Computed values

When a (11-20) slab of HgGeSe (P3m1, trigonal) (7.9 Å slab) is calculated with GGA-PBEsol, the ionization energy is 4.7 eV. We ran r²SCAN on W<sub>Mo</sub> in a sheet of Cu<sub>2</sub>MoSe<sub>4</sub> (on 1 of 4 sublattice sites) and found that its ionization energy is 5.4 eV. When a (111) slab of vacancy-ordered double perovskite Cs<sub>2</sub>TeCl<sub>6</sub> (18.1 Å slab) is calculated with optB88-vdW, the ionization energy is 6.3 eV. We ran GGA-PBEsol on a (010) slab of PbBiO<sub>2</sub>F (P2<sub>1</sub>/m, monoclinic) (7.7 Å slab) and found that its ionization energy is 5.0 eV.